Task: estimate the r²SCAN result for Zr2AgAuZn2 (P-6m2) (7.5 GPa).
Answer: change in volume -5.362 %